formula	space group	method	E_f [eV atom⁻¹]	lab value
monoclinic CuUBr6	C2	r2SCAN+U+rVV10	-1.2	-
trigonal vanadium dioxyfluoride (VO2F)	P3_1	r²SCAN	-2.6	-
triclinic C6H9N5O4	P-1	r2SCAN+rVV10	-0.5	-
orthorhombic Ba8RhPdPt2	Cmmm	r²SCAN	-0.5	-
monoclinic TaCo2B	P2_1/c	r²SCAN	-0.4	-
orthorhombic Y2OTe2	Ibam	r2SCAN+rVV10	-2.4	-
monoclinic Cs2B2S3O13	P2_1/c	r²SCAN	-1.9	-
monoclinic Cs2As2H5	Cc	r²SCAN	-0.2	-
tetragonal ordered SrAg2Sn0.5Ge1.5	P-4m2	r²SCAN	-0.3	-
Au8Zn2Ge	Cm	r²SCAN	-0.1	-
Pu5Ga3	I4/mcm	r²SCAN	-0.4	-
Sr6RhRu2O12	C2/m	r²SCAN	-2.3	-
Y5CS4	I4/mmm	r²SCAN	-1.9	-
monoclinic K8O3I2	C2/m	r2SCAN+rVV10	-1.3	-
Mn2AuSe4	C2/m	r²SCAN	-0.5	-
monoclinic YCuGe2	P2_1/m	r²SCAN	-0.5	-
orthorhombic Sr2MgCu	Amm2	r²SCAN	0.0	-
tetragonal Ti3S	I-4	r²SCAN	-0.9	-
tetragonal Ti5IrZn4	P4/mmm	r²SCAN	-0.4	-
hexagonal molybdenum(VI) oxide (MoO3)	P6_3/m	r²SCAN	-2.0	MoO3 (Pnma): formation enthalpy = -712 kJ/mol, or -1.84 eV/atom (298 K)
orthorhombic BaAgZnIn2	Imm2	r²SCAN	-0.4	-
KCuAsO4	I-4	r2SCAN+U	-1.4	-
rhombohedral Tl4AgPu3S8	R-3m	r2SCAN+rVV10	-1.2	-
monoclinic Rb3YNp2Te6	C2/m	r2SCAN+rVV10	-1.5	-